Q: What does PET-MAD-S 1.6 (machine-learned potential) give for Y3Ag3Pb2Si [P-62m]?
A: The elastic stiffness coefficient c44 is 51.04 GPa, the max. Γ phonon freq. (computed cell) is 234.9 cm⁻¹, the ΔE_mix vs. P-62m YAgPb and P-62m YAgSi is 29.61 meV per atom, the Poisson's ratio (Voigt–Reuss–Hill average) is 0.271, the polycrystalline longitudinal sound velocity is 4.001 km/s and the polycrystalline shear wave velocity is 2.244 km/s.

Task: estimate the PBEsol result for ZrSi2N4 [#227].
Answer: max. Γ phonon freq. (computed cell) 941.8 cm⁻¹

Q: What does PBEsol+U give for ordered Mg0.125Cd0.125Zn0.75O [#6] (remark: doubtful: it includes the strain energy of another functional's geometry)?
A: The ΔE_mix vs. Pm MgZn3O4 and Pm CdZn3O4 is 3.820 meV per atom.

Q: What does PBEsol give for Ti3ZrCrN5 [#8]?
A: The total magnetic moment per atom is 0.16 μB/atom.

Q: What does LDA give for a neutral Au monovacancy (VAu) (site 1 of 2) in Au3In [#59] (32-site supercell)?
A: The electronic density of states near the Fermi level (within about 0.4 eV) is 0.302 states/eV per atom.

Task: estimate the PET-MAD-S 1.6 (machine-learned potential) result for As replacing Ge (AsGe) (next to 4 Si) in ordered Sn0.1Si0.4Ge0.5 [#8] (1/15 substitution).
Answer: substitutional energy 0.31 eV

Task: estimate the PBEsol result for Si2GeC [#115].
Answer: incompressibility 123 GPa

Q: What does r2SCAN give for neutral interstitial H (H(i)) in niobium monoxide (NbO) [#221] (24-atom host supercell, O-rich regime)?
A: The formation energy is -0.26 eV.

Task: estimate the PBE result for the (010) surface plane of RhCoAs [#62] (thickness t = 7.6 Å).
Answer: computed electronic band gap 0.00 eV

Q: What does LDA give for the (100) surface plane of TiPtSi2 [#31] (thickness t = 6.0 Å)?
A: The computed electronic band gap is 0.00 eV.

Q: What does PBEsol give for the (100) surface plane of SnSi2Ge3 [#119] (film thickness: 8.1 Å, termination: H)?
A: The E_vac − E_CBM is 3.55 eV.

Task: estimate the PBEsol result for ordered InAs0.5P0.5 [#156].
Answer: max. Γ phonon freq. (computed cell) 317.7 cm⁻¹